Formula & Case & Method & Remark & Result \\
\hline
AlI(ads) on Cu(111) & - & detailed balance with unit sticking on rev-vdW-DF2 & this method missed its lab check on binding energies & log10 k_des(200 °C) in s⁻¹ -6.9; log10 k_des(300 °C) in s⁻¹ -2.9; log10 k_des(400 °C) in s⁻¹ -0.2 \\
antipolar Pbca-ZrO2 with 37.5% of the host cations replaced by titanium & fully relaxed Zr20Ti12O64 supercell, one special quasi-random structure & DFT (LDA) & not checked against measurements & total energy relative to monoclinic 61.8 meV per formula unit \\
BHF(ads) on Mo(321) & - & optB88-vdW//rev-vdW-DF2 & the same calculation in rev-vdW-DF2 missed its lab check & formation energy (gas-phase references: BH3, HF, H2) -3.06 eV \\
a-HfO2 with an OH site density of 6.7 sites/nm² & reaction AsH3 → AsH2* + H*, 1.19 nm² supercell & HSE06-D3(BJ)//r²SCAN+rVV10 & r2SCAN+rVV10 missed its lab check on barriers; one patch of a glass that a learned potential made & reaction barrier from the adsorbed state 2.02 eV; transition-state energy relative to the separated reactants 1.33 eV \\